formula; space group; system; functional; remark; result; lab value
cubic HfCrFeAl; F-43m; -; PBEsol+SOC; -; "largest on-site spin moment 2.506 μ_B; max. abs. orbital moment on a single atom 0.051 μ_B"; -
monoclinic Sn5Ge11; Pm; substitutional Si on the Sn site (site 5 of 5), substituted fraction x = 1/10; r2SCAN; -; "length of lattice vector a 7.270 angstrom; b lattice parameter 4.189 angstrom; c lattice constant 13.72 angstrom; mean distance between the dopant and its 4 nearest neighbours 2.539 angstrom; ΔV/V (per-atom volumes) -1.858 %"; -
HgZnSeTe; P-4m2; In substituting for Zn (next to 4 Te), 1 in 8; r2SCAN; -; calculated energy gap between occupied and unoccupied states 0.000 eV; -
KNa2BiBr6; R3; neutral K interstitial, 30-atom cell, from the pure elements; r²SCAN+D3(BJ)-ATM; -; E_form -1.00 eV; -
CaPt3PdB; P6/mmm; -; PBEsol; -; "elastic stiffness coefficient c33 312.1 GPa; elastic stiffness coefficient c44 51.00 GPa; VRH Poisson's ratio 0.337"; -
cubic CoGaGe(110) surface; F-43m; film 7.9 angstroms in thickness; BEEF-vdW; doubtful: it includes the strain energy of another functional's geometry; surface energy γ 1.11 J/m²; -
AlOCl; -; neutral Cl-site vacancy in a sheet, periodic cell with 24 atoms; MS2; doubtful; E_vac − E_CBM 4.34 eV; -
AlB3N4; P-43m; neutral N interstitial, 32-atom cell, from the pure elements; rSCAN; doubtful: it includes the strain energy of another functional's geometry; E_form 5.70 eV; -
hexagonal Hf2Fe3Sn; P63/mmc; neutral Fe antisite on the Sn site, periodic cell with 36 atoms; r2SCAN; -; "mean outward displacement of first-shell atoms from the defect site -0.105 angstrom; maximum atomic displacement in the host lattice 0.105 angstrom"; -
hexagonal CaMgAl; P-62m; substitutional In on the Al site (next to 6 Ca and 3 Mg), substituted fraction x = 1/9; PBEsol; -; electronic DOS in a window of about ±0.4 eV centered on the Fermi energy 0.533 states/eV per atom; -
anticotunnite Li2O(001) surface; -; film 14.6 angstroms in thickness; PBEsol; -; surface energy γ 0.68 J/m²; -
tetragonal KLiS; P4/nmm; -; r2SCAN; -; calculated min. direct gap 3.779 eV; -
Cs2RbAg3As2; R-3m; -; OFR2; -; enthalpy of formation -0.37 eV/atom; -
Ta7Ir; Pm-3; neutral Ir vacancy, 32-atom cell, Ta-rich; SevenNet-0 (machine-learned potential); -; E_form 2.87 eV; -
rhombohedral BaSrPtGe(11-20) surface; R3m; film 8.8 angstroms in thickness; r2SCAN; -; electronic DOS in a window of about ±0.2 eV centered on the Fermi energy 0.879 states/eV per atom; -
Sn4GeSSe9; Cm; sheet, 1 layer; rVV10; doubtful; E_vac − E_CBM 5.65 eV; -
ScSe2; P-1; sheet, 1 layer; HSE06+D3; -; E_vac − E_CBM 4.07 eV; -
monoclinic Sr3Al2P4; C2/c; -; HSE06; -; "calculated widest band gap in the vicinity of the Fermi level 1.972 eV; calculated energy gap between occupied and unoccupied states 1.972 eV"; -
Al2Se2S3; C2/m; -; PBEsol+D3; -; direction-averaged hole mass mh (harmonic mean) 0.415 mₑ; -
hexagonal Pt3In2; P63/mmc; substitutional Bi on the In site (site 3 of 3), substituted fraction x = 1/16; r2SCAN; -; "length of lattice vector a 5.619 angstrom; c lattice constant 13.94 angstrom; mean distance between the dopant and its 9 nearest neighbours 2.844 angstrom; ΔV/V (per-atom volumes) 0.999 %"; -
cubic Cs2KMoF6; Fm-3m; -; r2SCAN; -; length of lattice vector a 9.198 angstrom; a = 9.21 Å (elpasolite, powder diffraction)
cubic La4Po3Te; Pm-3m; -; r2SCAN; -; "density ρ 7.535 g/cm3; average nearest-neighbor distance 3.305 angstrom; length of lattice vector a 6.609 angstrom; average distance d_avg from Po to the 6 nearest atoms 3.305 angstrom; average distance d_avg from Te to the 6 nearest atoms 3.305 angstrom"; -
tetragonal AuAgIn(100) surface; I4mm; film 10.7 angstroms in thickness; HSE06; -; calculated Eg 0.00 eV; -
MnPdNi2; P4/mmm; -; r2SCAN; -; "electronic DOS in a window of about ±0.4 eV centered on the Fermi energy 0.646 states/eV per atom; spin polarisation near the Fermi level -43.40 %; largest on-site spin moment 3.865 μ_B"; -